DFT results

DSH+SOC run on Rb3NaAuICl2 (space group Pm), +1.5% shear strain between [100] and [010] finished: calculated direct gap Eg,dir = 4.803 eV
HSE06 run on V5Sn (space group Cmmm) finished: near-Fermi-level density of states (DOS, window half-width ≈ 0.2 eV) = 0.526 states/eV per atom
PBEsol run on KAuF6 (space group R-3m) (remark: without LO-TO splitting) finished: highest phonon wavenumber at q = 0 (without LO–TO splitting) = 615 cm^-1
PBEsol run on CsRbBi2S4 (space group C2), +2.4% shear strain between [100] and [010] (remark: without LO-TO splitting) finished: highest phonon wavenumber at q = 0 (without LO–TO splitting) = 297 cm^-1